With transition-state theory on r²SCAN+rVV10, we obtain for the etch step (*Si)(*SiH)2Si• + COF2(g) → (*Si)(*SiH)2SiF + COF(g) (the dangling bond taking F from COF2) on Si(110), with one H on each top Si atom (1.25 nm² cell) (remark: this method missed its lab check on barriers; semilocal DFT tends to lower or remove radicals' barriers) a log10 of the rate of crossing the barrier in s⁻¹ (from the gas at 1 Torr, per free site, 25 °C) of -12.8, a log10 of the rate of crossing the barrier in s⁻¹ (from the gas at 1 Torr, per free site, 250 °C) of -6.1, a log10 of the rate of crossing the barrier in s⁻¹ (from the gas at 1 Torr, per free site, 600 °C) of -2.3, a log10 of the rate constant of crossing the barrier in s⁻¹ (from the adsorbed state, 25 °C) of -5.2 and a log10 of the rate constant of crossing the barrier in s⁻¹ (from the adsorbed state, 250 °C) of 2.5.
Calculations on the reaction O-WF5* + MeNH2 → O-WF4(NHMe)* + HF (co-reactant's ligand exchange; following O-H* + WF6 → O-WF5* + HF; the grafted W is bonded to one O of the surface) on (101) face of α-cristobalite (SiO2) bearing 4.9 single silanols (≡Si–OH) per square nanometre (1.63 nm² supercell) with transition-state theory on HSE06-D3(BJ)//r²SCAN+rVV10 with a ωB97M-V cluster correction (remark: r2SCAN+rVV10 missed its lab check on barriers; a higher saddle may lie on the way; the products lie above the transition state) yield a log10 of the rate of crossing the barrier in s⁻¹ (from the gas at 1 Torr, per free site, 100 °C) of 0.7, a log10 of the rate of crossing the barrier in s⁻¹ (from the gas at 1 Torr, per free site, 200 °C) of 0.8, a log10 of the rate of crossing the barrier in s⁻¹ (from the gas at 1 Torr, per free site, 300 °C) of 0.9, a log10 of the rate of crossing the barrier in s⁻¹ (from the gas at 1 Torr, per free site, 400 °C) of 0.9, a log10 of the rate constant of crossing the barrier in s⁻¹ (from the adsorbed state, 100 °C) of 1.9 and a log10 of the rate constant of crossing the barrier in s⁻¹ (from the adsorbed state, 200 °C) of 4.5.
Calculations on the reaction Si-H* + AlCl3 → Si-AlCl2* + HCl (ligand exchange on a hydrogen-ended surface) on Si0.5Ge0.5(100)-(2×1), with one H on each dimer atom (1.22 nm² cell) with transition-state theory on r²SCAN+rVV10 (remark: not checked against measurements; one random arrangement of the alloy; the products lie above the transition state) yield a log10 of the rate of crossing the barrier in s⁻¹ (from the gas at 1 Torr, per free site, 100 °C) of -7.6, a log10 of the rate of crossing the barrier in s⁻¹ (from the gas at 1 Torr, per free site, 200 °C) of -5.5, a log10 of the rate of crossing the barrier in s⁻¹ (from the gas at 1 Torr, per free site, 300 °C) of -4.2, a log10 of the rate of crossing the barrier in s⁻¹ (from the gas at 1 Torr, per free site, 400 °C) of -3.2, a log10 of the rate constant of crossing the barrier in s⁻¹ (from the adsorbed state, 100 °C) of -5.9 and a log10 of the rate constant of crossing the barrier in s⁻¹ (from the adsorbed state, 200 °C) of -1.9.
With transition-state theory on HSE06-D3(BJ)//r²SCAN+rVV10 with a CCSD(T) cluster correction, we obtain for the reaction NH2(g) + H* → NH3(g) (abstraction by a radical) at a surface C atom on (111) diamond surface with H coverage (0.88 nm² surface cell) (remark: r2SCAN+rVV10 missed its lab check on barriers) a log10 of the rate of crossing the barrier in s⁻¹ (from the gas at 1 Torr, per free site, 700 °C) of 2.5, a log10 of the rate of crossing the barrier in s⁻¹ (from the gas at 1 Torr, per free site, 900 °C) of 2.8 and a log10 of the rate of crossing the barrier in s⁻¹ (from the gas at 1 Torr, per free site, 1100 °C) of 3.1.
With transition-state theory on rev-vdW-DF2//r²SCAN+rVV10, we obtain for the etch step (*Ge)SiCl3 + HF(g) → *GeH + SiCl3F(g) (HF breaking the last Si-Ge back bond) on Ge(111) surface with each topmost Ge atom bonded to one H atom (1.25 nm² surface cell) (remark: r2SCAN+rVV10 missed its lab check on barriers) a log10 of the rate of crossing the barrier in s⁻¹ (from the gas at 1 Torr, per free site, 25 °C) of -21.1, a log10 of the rate of crossing the barrier in s⁻¹ (from the gas at 1 Torr, per free site, 250 °C) of -10.9, a log10 of the rate of crossing the barrier in s⁻¹ (from the gas at 1 Torr, per free site, 600 °C) of -5.3, a log10 of the rate constant of crossing the barrier in s⁻¹ (from the adsorbed state, 25 °C) of -15.1 and a log10 of the rate constant of crossing the barrier in s⁻¹ (from the adsorbed state, 250 °C) of -3.7.
Calculations on the etch step (*N)SiF3 + Cl(g) → *N• + SiClF3(g) (Cl• breaking the last Si-N back bond, from the Si side; once the site has reacted with 2 HF) on amorphous Si3N4 with 4.3 F and 4.3 NH per nm² (initial first coordination shell of one Si: F at 1.57, 1.58, 1.58 Å and N at 1.67 Å, in-plane cell area 1.16 nm²) with transition-state theory on HSE06-D3(BJ)//r²SCAN+rVV10 (remark: this method missed its lab check on barriers; a higher saddle may lie on the way; its edge-sharing tetrahedra may be unusually reactive; one patch of a glass that a learned potential made; one site of one small amorphous model; semilocal DFT tends to lower or remove radicals' barriers; the products lie above the transition state; the surface is metastable, as it has a lower form; without the halogen atom's spin-orbit coupling) yield a log10 of the rate of crossing the barrier in s⁻¹ (from the gas at 1 Torr, per free site, 600 °C) of 3.3.
With transition-state theory on HSE06-D3(BJ)//r²SCAN+rVV10, we obtain for the reaction O-H* + Ge2H6 → O-GeH3* + GeH4 (first ligand exchange; GeH3 = germyl) on hydroxylated α-Al2O3(0001), with 15.3 bridging OH per nm² (1.37 nm² cell) (remark: r2SCAN+rVV10 missed its lab check on barriers) a log10 of the rate of crossing the barrier in s⁻¹ (from the gas at 1 Torr, per free site, 100 °C) of -15.5, a log10 of the rate of crossing the barrier in s⁻¹ (from the gas at 1 Torr, per free site, 200 °C) of -12.0, a log10 of the rate of crossing the barrier in s⁻¹ (from the gas at 1 Torr, per free site, 300 °C) of -9.6, a log10 of the rate of crossing the barrier in s⁻¹ (from the gas at 1 Torr, per free site, 400 °C) of -7.9, a log10 of the rate constant of crossing the barrier in s⁻¹ (from the adsorbed state, 100 °C) of -11.0 and a log10 of the rate constant of crossing the barrier in s⁻¹ (from the adsorbed state, 200 °C) of -6.1.
With transition-state theory on RPBE//r²SCAN+rVV10, we obtain for the reaction SbH3(g) → SbH2* + H* (dissociative adsorption; SbH2 goes to the Ga atom and H to the As atom) at two bonded surface atoms (bare Ga and bare As) on clean GaAs(110) surface (1.35 nm² surface cell) (remark: r2SCAN+rVV10 missed its lab check on barriers) a log10 of the rate of crossing the barrier in s⁻¹ (from the gas at 1 Torr, per free site, 400 °C) of -4.4, a log10 of the rate of crossing the barrier in s⁻¹ (from the gas at 1 Torr, per free site, 550 °C) of -3.1 and a log10 of the rate of crossing the barrier in s⁻¹ (from the gas at 1 Torr, per free site, 700 °C) of -2.2.
With transition-state theory on RPBE//r²SCAN+rVV10, we obtain for the ligand transfer F* + AlCl(CH3)2 → CH3* + AlFCl(CH3), which hands CH3 to a top Zr atom (originally bonded to 5 F and 3 O; already with 2 CH3 in place of as many F) on fluorinated monoclinic ZrO2(-111), with 18.0 F per nm² (1.33 nm² cell) (remark: r2SCAN+rVV10 missed its lab check on barriers; a higher saddle may lie on the way; a surface atom is also pulled from its site; the barrier may be largely the molecule's release from another site; the starting surface has a lower form; the surface is metastable, as it has a lower form) a log10 of the rate of crossing the barrier in s⁻¹ (from the gas at 1 Torr, per free site, 150 °C) of -10.2, a log10 of the rate of crossing the barrier in s⁻¹ (from the gas at 1 Torr, per free site, 250 °C) of -8.4 and a log10 of the rate of crossing the barrier in s⁻¹ (from the gas at 1 Torr, per free site, 350 °C) of -7.1.
With transition-state theory on HSE06-D3(BJ)//r²SCAN+rVV10 with a CCSD(T) cluster correction, we obtain for the reaction Si-H* + ZnEt2 → Si-ZnEt* + C2H6 (ligand exchange on a hydrogen-ended surface) on 4H-SiC(0001), with one H on each top Si atom (0.98 nm² cell) (remark: not checked against measurements; on the hexagonally stacked one of this polytype's two terraces) a log10 of the rate of crossing the barrier in s⁻¹ (from the gas at 1 Torr, per free site, 100 °C) of -18.0, a log10 of the rate of crossing the barrier in s⁻¹ (from the gas at 1 Torr, per free site, 200 °C) of -13.9, a log10 of the rate of crossing the barrier in s⁻¹ (from the gas at 1 Torr, per free site, 300 °C) of -11.2, a log10 of the rate of crossing the barrier in s⁻¹ (from the gas at 1 Torr, per free site, 400 °C) of -9.2, a log10 of the rate constant of crossing the barrier in s⁻¹ (from the adsorbed state, 100 °C) of -12.9 and a log10 of the rate constant of crossing the barrier in s⁻¹ (from the adsorbed state, 200 °C) of -7.4.